Simulation summary

* near-interface O vacancy in SiO$_{2}$/Si(001), 0.1 Å into the Si from interface 1, total charge 0, reaction: Si-Si + HCl → Si-Cl + H-Si: hybrid DFT (HSE06) (remark: one path at one site in one model; not checked against measurements) initial-state energy, E$_{IS}$, with the lone neutral site and HCl in the gas phase as the energy zero 0.10 eV, TS energy referenced to the separated reactants, neutral site and gas-phase HCl 1.33 eV, final-state energy relative to the isolated neutral site and gas-phase HCl 0.43 eV